Simulation summary

Formula  System  Method  Remark  Change in ionisation energy from the bare film (from the bulk band edge, mean of both faces) [eV]
unsupported 6-cation-layer ZrO$_{2}$ (100) slab cleaved from the monoclinic P21/c phase  NH groups replacing surface oxygen one for one, 2 per 28 Å² on each face  one-shot HSE06 on r2SCAN+rVV10 orbitals and geometries  not checked against measurements; sensitive to the arrangement of H  -1.62
unsupported 5-cation-layer Hf$_{0.5}$Zr$_{0.5}$O$_{2}$ (111) slab cleaved from the monoclinic P21/c phase  ordering: alternating Hf/Zr planes, surface substitution: O → NH, 2 per face per cell, cell area: 49 Å²  one-shot HSE06 on r2SCAN+rVV10 orbitals and geometries  not checked against measurements; sensitive to the arrangement of H  -0.97
antipolar o-HfO$_{2}$ (001) film (Pbca, freestanding, 6 cation layers thick)  indexed in a 10.0 × 5.2 × 5.0 Å basis, double-sided H$_{2}$O adsorption, 5 per side per 52 Å² cell  one-shot HSE06 on r2SCAN+rVV10 orbitals and geometries  not checked against measurements; some molecules are loosely bound and turn easily; sensitive to the arrangement of H  -1.54